{"compound": "2×1-reconstructed silicon (001) surface passivated with chlorine", "system": "reaction GeCl2(g) + Cl* → GeCl3* (insertion in a surface bond) at a surface Si atom, 2.36 nm² supercell", "method": "transition-state theory on HSE06-D3(BJ)//r2SCAN+rVV10 with a CCSD(T) cluster correction", "remark": "not checked against measurements", "log10(r/s⁻¹) per free site from the gas at 1 Torr and 400 °C": -4.7, "log10(r/s⁻¹) per free site from the gas at 1 Torr and 600 °C": -3.3, "log10(r/s⁻¹) per free site from the gas at 1 Torr and 800 °C": -2.4, "log10(r/s⁻¹) per free site from the gas at 1 Torr and 1000 °C": -1.8, "log10(k_f/s⁻¹) at 400 °C starting from the adsorbed pre-reaction complex": 3.8, "log10(k_f/s⁻¹) at 600 °C starting from the adsorbed pre-reaction complex": 5.6}
{"compound": "adsorbate-free Si0.5Ge0.5(001)-(2×1)", "system": "reaction SiH3CH3(g) → SiH2CH3* + H* (dissociative adsorption) at the two atoms of one dimer (bare Si and bare Si), 2.46 nm² surface cell", "method": "transition-state theory on rev-vdW-DF2//r2SCAN+rVV10", "remark": "r2SCAN+rVV10 missed its lab check on barriers; one random arrangement of the alloy", "log10(rate/s⁻¹) per free site from the gas at 1 Torr, 400 °C": 2.2, "log10(rate/s⁻¹) per free site from the gas at 1 Torr, 600 °C": 2.2, "log10(rate/s⁻¹) per free site from the gas at 1 Torr, 800 °C": 2.2, "log10(rate/s⁻¹) per free site from the gas at 1 Torr, 1000 °C": 2.3, "lg(k/s⁻¹), adsorbed state → TS, at 400 °C": 9.9, "lg(k/s⁻¹), adsorbed state → TS, at 600 °C": 10.4}
{"compound": "α-cristobalite SiO2 cut along the (101) plane and hydroxylated to 4.9 Q³ Si–OH groups per nm²", "system": "etch step (*O)3SiF + CF2(g) → (*O)2SiF-CF2-*O (CF2 inserting into the Si-O back bond), 1.63 nm² surface cell", "method": "transition-state theory on HSE06-D3(BJ)//r2SCAN+rVV10 with a CCSD(T) cluster correction", "remark": "r2SCAN+rVV10 missed its lab check on barriers", "log10(r/s⁻¹) for barrier crossing per vacant site from the gas at 1 Torr and 25 °C": -12.7, "log10(r/s⁻¹) for barrier crossing per vacant site from the gas at 1 Torr and 250 °C": -6.9, "log10(r/s⁻¹) for barrier crossing per vacant site from the gas at 1 Torr and 600 °C": -3.6, "log₁₀[k(25 °C)/s⁻¹] for reaction from the adsorbed complex": -7.9, "log₁₀[k(250 °C)/s⁻¹] for reaction from the adsorbed complex": 0.3, "log₁₀[k(600 °C)/s⁻¹] for reaction from the adsorbed complex": 4.6}
{"compound": "β-Si3N4 (0001) surface with NH2 and NH densities of 6.0 and 6.0 nm⁻², respectively", "system": "reaction N-H* + AlMe3 → N-AlMe2* + CH4 (first ligand exchange), 1.50 nm² surface cell", "method": "transition-state theory on ωB97M-V//r2SCAN+rVV10", "remark": "r2SCAN+rVV10 missed its lab check on barriers", "log10(rate/s⁻¹) per free site from the gas at 1 Torr, 300 °C": 0.1, "log10(rate/s⁻¹) per free site from the gas at 1 Torr, 400 °C": 0.0, "lg(k/s⁻¹), adsorbed state → TS, at 100 °C": -4.4, "lg(k/s⁻¹), adsorbed state → TS, at 200 °C": -0.8, "lg(k/s⁻¹), adsorbed state → TS, at 300 °C": 1.6, "lg(k/s⁻¹), adsorbed state → TS, at 400 °C": 3.2}